Formula & System & Functional & net spin magnetization summed over all Ca sites [electrons] & net spin magnetization summed over all Ga sites [electrons] & net spin magnetization summed over all H sites [electrons] & net spin magnetization summed over all N sites [electrons] \\
\hline
wurtzite GaN & Ca_Ga-H_i pair, defect charge +1, electron spin 1/2, point symmetry ~C1 & r²SCAN on HSE06 geometries & 0.03 & -0.03 & 0.00 & 1.00 \\